First-principles data

## orthorhombic MgMn2O4 (Imma, orthorhombic)
r2SCAN+U results
net magnetization: 0.00 μ_B/atom
experiment: MgMn2O4 (phase not stated): saturation moment per atom = 0.029 μB (4.2 K, approximate)

## trigonal KScVCl6 (P-31c, trigonal)
r2SCAN+U+rVV10 results
net magnetization: 0.33 μ_B/atom

## rhombohedral Rb3LiNp3Se8 (R-3m, rhombohedral)
r2SCAN+rVV10 results
net magnetization: 0.00 μ_B/atom

## hexagonal Co5Zn (P-62m, hexagonal)
DFT (r2SCAN) results
net magnetization: 1.45 μ_B/atom

## CdCoPuO6 (P-31c)
r2SCAN+U results
net magnetization: 0.00 μ_B/atom

## triclinic Sr3LaBi4Cu2O12 (P1, triclinic)
r2SCAN+rVV10 results
net magnetization: 0.00 μ_B/atom

## monoclinic Ni2Rh (C2/c, monoclinic)
DFT (r2SCAN) results
net magnetization: 0.87 μ_B/atom

## monoclinic Gd2W3O12
DFT (r2SCAN) results
net magnetization: 0.82 μ_B/atom

## monoclinic Ba2RuO2Se2 (C2/m, monoclinic)
DFT (r2SCAN) results
net magnetization: 0.00 μ_B/atom

## tetragonal Ca2CrNbO6 (I4/m, tetragonal)
r2SCAN+U results
net magnetization: 0.00 μ_B/atom

## Gd3ScO (Pm-3m)
DFT (r2SCAN) results
net magnetization: 0.00 μ_B/atom

## orthorhombic Fe3Ni (Immm, orthorhombic)
DFT (r2SCAN) results
net magnetization: 2.31 μ_B/atom

## 6H-perovskite Ba3FeRu2O9
r2SCAN+U results
net magnetization: 0.00 μ_B/atom

## Sr2LaV3O9 (C2/m)
r2SCAN+U results
net magnetization: 0.00 μ_B/atom

## triclinic Ca3Mn3N5 (P-1, triclinic)
DFT (r2SCAN) results
net magnetization: 0.00 μ_B/atom

## monoclinic In2U3Se6 (C2/m, monoclinic)
r2SCAN+rVV10 results
net magnetization: 0.00 μ_B/atom

## trigonal MgHgNpI6 (P312, trigonal)
r2SCAN+rVV10 results
net magnetization: 0.00 μ_B/atom

## cubic UOs4P12 (Im-3, cubic)
DFT (r2SCAN) results
net magnetization: 0.12 μ_B/atom

## tetragonal MgFeSn4 (I4/mcm, tetragonal)
DFT (r2SCAN) results
net magnetization: 0.00 μ_B/atom

## tetragonal MnPt5Se (P4/mmm, tetragonal)
DFT (r2SCAN) results
net magnetization: 0.00 μ_B/atom

## monoclinic Li5Mn3(PO4)4 (Pm, monoclinic)
r2SCAN+U results
net magnetization: 0.50 μ_B/atom

## hexagonal CeAuGe (P6_3/mmc, hexagonal)
DFT (r2SCAN) results
net magnetization: 0.35 μ_B/atom

## rhombohedral La2Fe3Co (R-3m, rhombohedral)
DFT (r2SCAN) results
net magnetization: 1.21 μ_B/atom

## trigonal Rb3U2NpO9 (P-3m1, trigonal)
r2SCAN+U results
net magnetization: 0.00 μ_B/atom

## tetragonal Sr2CaGaO (P4/mmm, tetragonal)
r2SCAN+rVV10 results
net magnetization: 0.00 μ_B/atom

## Fr2NaGdF6 (Fm-3m)
DFT (r2SCAN) results
net magnetization: 0.70 μ_B/atom

## monoclinic Ti2NbTe6 (C2/m, monoclinic)
r2SCAN+rVV10 results
net magnetization: 0.00 μ_B/atom

## orthorhombic LaYCo2Si4 (Amm2, orthorhombic)
DFT (r2SCAN) results
net magnetization: 0.00 μ_B/atom

## V6MnNi (P4/mmm)
DFT (r2SCAN) results
net magnetization: 0.08 μ_B/atom

## triclinic RbNa(O2)2 (P-1, triclinic)
DFT (r2SCAN) results
net magnetization: 0.33 μ_B/atom

## monoclinic Tl2Rh2USe6 (C2/m, monoclinic)
r2SCAN+rVV10 results
net magnetization: 0.18 μ_B/atom

## orthorhombic Cs2VSe3 (Cmcm, orthorhombic)
r2SCAN+rVV10 results
net magnetization: 0.17 μ_B/atom